According to r²SCAN+U+rVV10, C10H14MnO12 [C2/c] has an effective mass of electrons in the [101] direction of 2.9 m0.
At the r²SCAN+rVV10 shifted to the HSE06 gap level, C10H10Br4 [P21/c] shows a n at 589 nm along the indicatrix axis 15° from the crystallographic c axis of 1.80, an index of refraction at 589 nm along a principal axis tilted 28° from a of 1.92 and a nb(589 nm) of 2.12.
According to r²SCAN+rVV10, C10H20ClNO3 [Cc] has an E(VB) − E(VB−1) of 0.00 eV.
At the r²SCAN shifted to the HSE06 gap level, Li3LaP2 [P-3m1] shows a long-wavelength refractive index of 3.15, an electronic dielectric constant of 9.90, a refractive index n (λ = 589 nm) of 3.61, a birefringence Δn at long wavelengths of 0.016, a birefringence at 589 nm of 0.141 and an E_onset (direct absorption, α = 1/μm) of 1.46 eV.
According to r²SCAN+rVV10, K2Bi8Se13 [C2/m] has a Vzz at the K nucleus of -1.06 ×10²¹ V/m², an EFG asymmetry parameter η at the K site of 0.93, an absolute value of the nuclear quadrupole coupling constant of potassium of 1.55 MHz and a highest zero-field quadrupole resonance frequency of the K nuclei of 0.881 MHz.
At the DFT (r2SCAN) level, Fe7Sn8 [P2/m] shows a G-modulus of 50.8 GPa, a tensile modulus of 127 GPa, a Poisson's ratio ν of 0.25, a mass density of 8.05 g/cm^3, a bulk modulus B of 83.6 GPa and an elastic anisotropy (universal index) of 0.36.
According to DFT (r2SCAN), Fe2RhPt [Cmmm] has an average QTAIM atomic volume of Fe of 10.0 Å^3, an average QTAIM atomic volume of Rh of 16.1 Å^3 and an average QTAIM atomic volume of Pt of 18.0 Å^3.
At the r²SCAN+rVV10 level, LaY2Bi3 [P-3m1] shows an average La Bader charge of 1.54 e, an average Y Bader charge of 1.71 e and an average Bi Bader charge of -1.65 e.